[r2SCAN+rVV10] bare Mo(110) surface, band of the symmetric C-H stretch of CH3 bonded to three Mo (one mode per cell) at the reacting site before the step Me* → CH2* + H* (earlier: Me is adsorbed alone), 1.1 nm² cell (remark: such values missed their lab check in r2SCAN+rVV10): harmonic wavenumber = 2734 cm-1, anharmonic wavenumber (Morse estimate) = 2580 cm-1, harmonic wavenumber with D in place of H = 1971 cm-1
[rev-vdW-DF2] H-passivated Si(100)-2×1 surface made up of H–Si–Si–H dimers, band of the skeletal bend at CH bonded to two C and Hf (the 2nd highest in wavenumber of 3 such; 2 modes per cell) at the reacting site after the step Si-H* + Hf(MeCp)2Me(OMe) → Si-Hf(MeCp)2(OMe)* + CH4, 1.2 nm² cell (remark: the product may have lower forms): harmonic wavenumber (intensity-weighted mean) = 600 cm-1
[RPBE] diamond-cubic Ge (space group Fd-3m), N on Ge's site next to interstitial O, at the measured lattice, charge +1, Cs symmetry, local vibrational mode: the 3rd highest of 5, shared by the defect's O and N: harmonic wavenumber (64-site cell, one k-point) = 406 cm-1
[r2SCAN+rVV10] β-Si₃N₄(0001) functionalized with NH₂ at 6.0/nm² and NH at 6.0/nm², band of the N-H stretch of hydrogen-bonded NH2 bonded to Si (the lower in wavenumber of 2 such; one mode per cell) at the reacting site before the step N-H* + N-Hf(NH2)3* → (N)2Hf(NH2)2* + NH3 (earlier: HfCl4 binds at N-H and loses Cl as HCl, then NH3 replaces the grafted group's Cl with NH2, releasing HCl (three times)), 1.5 nm² cell (remark: such values missed their lab check in r2SCAN+rVV10): harmonic wavenumber = 3229 cm-1, harmonic wavenumber with D in place of H = 2354 cm-1
[r2SCAN meta-GGA] ZrHfO₄ (space group Pc), complex formed by substitutional La on the Zr site and H at an interstitial site (La_Zr–Hᵢ), polar orthorhombic phase, Hf and Zr in alternate (001) planes, charge -2, C1 symmetry, local vibrational mode: the 2nd highest of 3: harmonic wavenumber = 1182 cm-1, harmonic wavenumber (96-site cell, one k-point) = 1195 cm-1, harmonic wavenumber (D in place of the defect's H) = 864 cm-1
[HSE06 at r2SCAN's lattice] bixbyite In2O3 (space group Ia-3), Mg on In's site next to Si on In's site, charge 0, C1 symmetry, local vibrational mode: the 3rd highest of 6 found about its light atoms (remark: its lab check passed, but had no case like this; the structure may be metastable in r2SCAN; further local modes may be missing): harmonic wavenumber = 752 cm-1
[r2SCAN+rVV10] amorphous SiO₂ with 4.1 OH/nm², gain peak (mostly the antisymmetric C-H stretch of CH3 bonded to O) in the infrared difference spectrum (after less before, reacting groups only, field normal to the surface, 20 cm-1 line width) of the step O-H* + Si(nPr)(OMe)3 → O-Si(OMe)3* + C3H8, 1.5 nm² cell (remark: such values missed their lab check in r2SCAN+rVV10; one small patch, and a learned potential made the glass; the product may have lower forms): harmonic wavenumber = 3111 cm-1
[GGA-PBEsol] bare Al(111), band of the Al-Cl stretch of Cl bonded to Al and Mo (2 modes per cell) at the reacting site after the step MoCl5 → MoCl4* + Cl*, 1.1 nm² cell (remark: such values missed their lab check in r2SCAN+rVV10; the product may have lower forms): harmonic wavenumber (intensity-weighted mean) = 321 cm-1
[r2SCAN meta-GGA] wurtzite GaN (space group P6₃mc), complex formed by substitutional Al on the Ga site and the Ga vacancy (Al_Ga–V_Ga), charge -2, C1 symmetry, local vibrational mode: the highest of 5 found about its light atoms, mainly a stretch of N-Al: harmonic wavenumber = 845 cm-1, harmonic wavenumber (¹⁵N in place of ¹⁴N at an N 1.80 Å from the defect's Al) = 824 cm-1
[RPBE at r2SCAN's lattice] hexagonal GeO₂, complex formed by substitutional Hf on the Ge site and H at an interstitial site (Hf_Ge–Hᵢ), charge +1, C1 symmetry, local vibrational mode: the highest of 3, mainly a stretch of O-H (remark: rough, as the stretch pulls hard on its neighbours): harmonic wavenumber = 2717 cm-1
[r2SCAN+rVV10] bare Ir(111), band of the C-H stretch of CH3 bonded to N (the lower in wavenumber of 2 such; 2 modes per cell) at the reacting site before the step SiMe3* → SiMe2* + Me* (earlier: SiMe3(NMe2) dissociates at its bond to NMe2), 1.0 nm² cell (remark: such values missed their lab check in r2SCAN+rVV10): harmonic wavenumber (intensity-weighted mean) = 2838 cm-1, anharmonic wavenumber (Morse estimate) = 2673 cm-1, harmonic wavenumber with D in place of H = 2059 cm-1
[PBEsol at r2SCAN's lattice] 4H-SiC (space group P6₃mc), complex formed by substitutional Mg on the Si site and the C vacancy (Mg_Si–V_C), 4H polytype, charge 0, Cs symmetry, local vibrational mode: the 2nd highest of 3, mostly of atoms other than the defect's Mg, in a phonon gap (remark: its lab check passed, but had no case like this): harmonic wavenumber = 685 cm-1
[GGA-PBEsol] amorphous InGaZnO₄ with 6.9 OH/nm², band of the antisymmetric Zn-O stretch of O bonded to Hf and two Zn (one mode per cell) at the reacting site before the step O-H* + O-HfCl3* → (O)2HfCl2* + HCl (earlier: HfCl4 binds at O-H and loses Cl as HCl), 1.2 nm² cell (remark: such values missed their lab check in r2SCAN+rVV10; one small patch, and a learned potential made the glass; less sure, as it couples to atoms that were held): harmonic wavenumber = 441 cm-1
[r2SCAN meta-GGA] cubic InP (space group F4̄3m), complex formed by substitutional N on the P site and P on the In site (N_P–P_In), charge 0, C3v symmetry, local vibrational mode: the 2nd highest of 7 found about its light atoms, 2-fold degenerate (remark: further local modes may be missing): harmonic wavenumber = 378 cm-1, harmonic wavenumber (64-site cell, one k-point) = 374 cm-1
[GGA-PBEsol] hydroxylated hexagonal La₂O₃(0001) with 10.0 × 10¹⁴ OH per cm², band of the Hf-O stretch of O bonded to Hf and three La (mixed with the La-O stretch of O bonded to Hf and three La; one mode per cell) at the reacting site after the step O-H* + HfCl4 → O-HfCl3* + HCl, 1.2 nm² cell (remark: such values missed their lab check in r2SCAN+rVV10; one of several forms of this termination; the product may have lower forms): harmonic wavenumber = 638 cm-1
[GGA-PBEsol] bare Ru(0001), band of the symmetric Ru-C stretch of CH2 bonded to three Ru (one mode per cell) at the reacting site after the step Me* → CH2* + H* (earlier: Me is adsorbed alone), 1.0 nm² cell (remark: such values missed their lab check in r2SCAN+rVV10; the product may have lower forms): harmonic wavenumber = 551 cm-1
[r2SCAN+rVV10] W(110), with half a layer of O in threefold hollows (2×1), band of the torsion of CH3 bonded to N (mixed with the W-N stretch of N bonded to two C and two W; one mode per cell) at the reacting site after the step SiMe3(NMe2) → SiMe3* + NMe2*, 1.1 nm² cell (remark: such values missed their lab check in r2SCAN+rVV10; the product may have lower forms; less sure, as it couples to atoms that were held): harmonic wavenumber = 340 cm-1, harmonic wavenumber with D in place of H = 293 cm-1
[r2SCAN+rVV10] hydroxylated α-Al2O3(0001), with 15.3 bridging OH per nm², band of the bend of OH bonded to two Al (the highest in wavenumber of 3 such; 2 modes per cell) at the reacting site after the step Ru(dmbd)(CO)3 → Ru(dmbd)(CO)2* + CO (dmbd = 2,3-dimethylbutadiene), 1.4 nm² cell (remark: such values missed their lab check in r2SCAN+rVV10; the product may have lower forms): harmonic wavenumber (intensity-weighted mean) = 922 cm-1, harmonic wavenumber with D in place of H = 712 cm-1
[PBEsol at r2SCAN's lattice] zinc-blende GaAs (space group F4̄3m), N at an interstitial site (Nᵢ), charge -1, Cs symmetry, local vibrational mode: the 2nd highest of 3: harmonic wavenumber (64-site cell, one k-point) = 605 cm-1
[GGA-PBEsol] bare Cu(111) surface, band of the bend of CH bonded to two C and Cu (mixed with the C-C stretch of CH bonded to two C and Cu; the 4th highest in wavenumber of 8 such; 2 modes per cell) at the reacting site after the step RuCp2 → Ru(C5H5)* + C5H5*, 0.9 nm² cell (remark: such values missed their lab check in r2SCAN+rVV10; the product may have lower forms): harmonic wavenumber (intensity-weighted mean) = 963 cm-1
[RPBE at r2SCAN's lattice] cubic BAs (space group F4̄3m), complex formed by substitutional C on the As site and substitutional C on the As site (C_As–C_As), charge 0, Cs symmetry, local vibrational mode: the 2nd highest of 12 found about its light atoms (remark: the structure may be metastable in r2SCAN; further local modes may be missing): harmonic wavenumber (64-site cell, one k-point) = 893 cm-1
[r2SCAN meta-GGA] baddeleyite (ZrO₂), complex formed by substitutional Ga on the Zr site and substitutional Si on the Zr site (Ga_Zr–Si_Zr), charge -1, C1 symmetry, local vibrational mode: the highest of 3 (remark: its lab check passed, but had no case like this): harmonic wavenumber = 888 cm-1, harmonic wavenumber (³⁰Si in place of ²⁸Si at the defect's Si) = 877 cm-1
[r2SCAN+rVV10] amorphous HfO₂ with 6.7 OH/nm², band of the O-H stretch of OH bonded to two Hf (one mode per cell) at the reacting site before the step O-H* + SiMe3(NMe2) → O-SiMe3* + HNMe2, 1.2 nm² cell (remark: such values missed their lab check in r2SCAN+rVV10; one small patch, and a learned potential made the glass): harmonic wavenumber = 3856 cm-1, anharmonic wavenumber (Morse estimate) = 3669 cm-1, harmonic wavenumber with D in place of H = 2808 cm-1
[HSE06-D3(BJ)] bare AlN(10-10), band of the antisymmetric N-C stretch of CH3 bonded to N (mixed with the rock of CH3 bonded to N; the 2nd highest in wavenumber of 3 such; one mode per cell) at the reacting site after the step Hf(NMe2)4 → Hf(NMe2)3* + NMe2*, 0.9 nm² cell (remark: the product may have lower forms): harmonic wavenumber = 1166 cm-1
[PBEsol at r2SCAN's lattice] zinc-blende GaP (space group F-43m), Si on Ga's site next to a vacancy of Ga, charge 0, Cs symmetry, local vibrational mode: the highest of 4, mainly a stretch of P-Si (remark: the ground state's spin is unsure): harmonic wavenumber (64-site cell, one k-point) = 459 cm-1
[HSE06 at r2SCAN's lattice] rhombohedral AlLaO₃ (space group R3̄c), complex formed by substitutional Mg on the Al site and substitutional N on the O site (Mg_Al–N_O), charge +2, C1 symmetry, local vibrational mode: the highest of 2 found about its light atoms (remark: its lab check passed, but had no case like this): harmonic wavenumber = 962 cm-1
[HSE06 hybrid DFT] molybdenite (MoS₂) (space group P6₃/mmc), complex formed by substitutional C on the S site and substitutional Re on the Mo site (C_S–Re_Mo), 2H polytype, at the measured lattice, charge 0, Cs symmetry, local vibrational mode: the 3rd highest of 3: harmonic wavenumber = 593 cm-1